{"compound": "low-cristobalite SiO₂(101) carrying 4.9 single silanol (≡Si–OH) sites per nm²", "system": "etch step (*O)3Si(CH3) + HCl(g) → (*O)3SiCl + CH4(g) (HCl replacing CH3), periodic slab with a lateral area of 1.63 nm²", "method": "HSE06-D3(BJ)//r2SCAN+rVV10", "remark": "r2SCAN+rVV10 missed its lab check on barriers", "barrier height ΔE‡ above the adsorbed pre-reaction complex [eV]": 2.11}